At the HSE06 on r2SCAN+rVV10 geometries level, AlN in the flat-layer P6_3/mmc-type hexagonal structure (planarity imposed), with Mg on 8.33% and Si on 8.33% of cation sites (in-plane lattice fixed to that of wurtzite (0001) at -2% biaxial strain, one Al40Mg4Si4N48 special quasirandom structure) (remark: this method missed its lab check) shows a computed bandgap (counting any defect levels) of 4.67 eV.